A nearest-neighbor As$_{\mathrm{Si}}$–Be$_{\mathrm{Si}}$ pair in 4H-carborundum (P6$_{3}$mc) (4H polytype, charge 0, spin 1/2, on the hexagonal site of Si and the quasi-cubic site of Si, about C1 symmetry, nucleus: C with 4 Si at 1.89 to 1.90 Å, 2.96 Å from the atom with the most spin) was studied in PBEsol on HSE06 geometries, where its isotropic ¹³C hyperfine coupling constant equals 8.11 MHz, its ¹³C anisotropic hyperfine parameter b (A∥ = a + 2b) equals 7.21 MHz and its site spin magnetisation (Voronoi-cell integration) equals 0.065 electrons.